Simulation summary

4H-SiC [P63mc], defect pair of a C self-interstitial and a vanadium dopant on a Si site, 4H polytype, charge 0, spin 1/2, on the quasi-cubic site of Si, about Cs symmetry, nucleus: Si with 4 C at 1.85 to 1.89 Å, 3.33 Å from the atom with the most spin, mean of 2 alike by r2SCAN on HSE06 geometries -> net unpaired spin inside the atomic Voronoi polyhedron 0.037 electrons
monoclinic HfO2 [P21/c], Rh on Hf's site, charge -2, spin 1/2, about C1 symmetry, nucleus: Hf with 7 O at 1.98 to 2.25 Å, 3.25 Å from the atom with the most spin by HSE06 -> net unpaired spin inside the atomic Voronoi polyhedron 0.000 electrons